LaCu2Si2 (space group I4/mmm) by HSE06 (remark: not checked against measurements) -> Sharvin conductance per unit area through the (001) plane 0.504 ×10¹⁵ S/m², Sharvin conductance per unit area through the (100) plane 0.482 ×10¹⁵ S/m², Sharvin conductance per unit area through the (110) plane 0.454 ×10¹⁵ S/m², Sharvin conductance per unit area through the (101) plane 0.489 ×10¹⁵ S/m², Sharvin conductance per unit area through the (111) plane 0.465 ×10¹⁵ S/m², orientation-averaged ballistic conductance per unit area 0.492 ×10¹⁵ S/m²
HfAu3 (space group Pmmn), with the a axis shorter than b by HSE06 (remark: not checked against measurements) -> Sharvin conductance per unit area through the (111) plane 0.493 ×10¹⁵ S/m², orientation-averaged ballistic conductance per unit area 0.513 ×10¹⁵ S/m²
CaAu$_{2}$ (space group Imma) by TASK (remark: not checked against measurements) -> Sharvin conductance per unit area through the (111) plane 0.486 ×10¹⁵ S/m², orientation-averaged ballistic conductance per unit area 0.462 ×10¹⁵ S/m²
Pd2In (space group Pnma) by RPBE (remark: not checked against measurements) -> Sharvin conductance per unit area through the (001) plane 0.635 ×10¹⁵ S/m², Sharvin conductance per unit area through the (100) plane 0.399 ×10¹⁵ S/m², Sharvin conductance per unit area through the (010) plane 0.570 ×10¹⁵ S/m², Sharvin conductance per unit area through the (110) plane 0.516 ×10¹⁵ S/m², Sharvin conductance per unit area through the (101) plane 0.466 ×10¹⁵ S/m², Sharvin conductance per unit area through the (011) plane 0.622 ×10¹⁵ S/m²
Ca$_{2}$Pt$_{2}$Cd (space group Immm) by RPBE (remark: not checked against measurements) -> Sharvin conductance per unit area through the (001) plane 0.356 ×10¹⁵ S/m², Sharvin conductance per unit area through the (100) plane 0.536 ×10¹⁵ S/m², Sharvin conductance per unit area through the (010) plane 0.527 ×10¹⁵ S/m², Sharvin conductance per unit area through the (110) plane 0.546 ×10¹⁵ S/m², Sharvin conductance per unit area through the (101) plane 0.535 ×10¹⁵ S/m², Sharvin conductance per unit area through the (011) plane 0.490 ×10¹⁵ S/m²
YPt2Si2 (space group I4/mmm) by RPBE (remark: not checked against measurements; the lattice has imaginary phonons at 295 K in one or more functionals) -> Sharvin conductance per unit area through the (001) plane 0.726 ×10¹⁵ S/m², Sharvin conductance per unit area through the (100) plane 0.603 ×10¹⁵ S/m², Sharvin conductance per unit area through the (110) plane 0.593 ×10¹⁵ S/m², Sharvin conductance per unit area through the (101) plane 0.640 ×10¹⁵ S/m², Sharvin conductance per unit area through the (111) plane 0.614 ×10¹⁵ S/m², orientation-averaged ballistic conductance per unit area 0.658 ×10¹⁵ S/m²